Computed values

- reaction Ir(EtCp)(cod)* → Ir(cod)* + (EtCp)* on Ir(111) precovered with 0.6 (EtCp) per nm², 1.61 nm² cell, cod: 1,5-cyclooctadiene: harmonic transition-state theory on r²SCAN+rVV10//rev-vdW-DF2 (remark: the same calculation in rev-vdW-DF2 missed its lab check on clean surfaces' barriers; a lower path, on which other bonds change too, may exist; the saddle is mainly another motion than the bond's breaking; may be too fast, as any rise to the separated fragments isn't counted) 200 °C forward rate constant, log10(k/s⁻¹) 0.7, 300 °C forward rate constant, log10(k/s⁻¹) 2.8, 400 °C forward rate constant, log10(k/s⁻¹) 4.4
- the reaction Ti(N(CH3)2)2(Cp)* → Ti(N(CH3)2)(Cp)* + N(CH3)2* on Si-terminated TiSi(210) (axes b < c < a): harmonic transition-state theory on optB88-vdW//rev-vdW-DF2 (remark: the same calculation in rev-vdW-DF2 missed its lab check on barriers) 200 °C forward rate constant, log10(k/s⁻¹) 10.3, 300 °C forward rate constant, log10(k/s⁻¹) 10.9, 400 °C forward rate constant, log10(k/s⁻¹) 11.3, 300 °C reverse rate constant per site at unit coverages, log10(k/s⁻¹) 9.0
- Mo(CH₂CHCH₂)₂(a) → Mo(CH₂CHCH₂)(a) + CH₂CHCH₂(a) on the molybdenum (110) surface: harmonic transition-state theory on rev-vdW-DF2 (remark: this method missed its lab check on barriers) 200 °C forward rate constant, log10(k/s⁻¹) 2.2, 300 °C forward rate constant, log10(k/s⁻¹) 4.2, 400 °C forward rate constant, log10(k/s⁻¹) 5.5, 300 °C reverse rate constant per site at unit coverages, log10(k/s⁻¹) 6.9
- Ta(CH₃OH)(CH₃O)₂(NH)* decomposition to Ta(CH₃O)₂(NH)* and CH₃OH* over the N-terminated (101̄1) facet of epsilon-TaN: harmonic transition-state theory on rev-vdW-DF2 (remark: this method missed its lab check on barriers) 200 °C forward rate constant, log10(k/s⁻¹) 9.3, 300 °C forward rate constant, log10(k/s⁻¹) 10.1, 400 °C forward rate constant, log10(k/s⁻¹) 10.8, 300 °C reverse rate constant per site at unit coverages, log10(k/s⁻¹) 3.1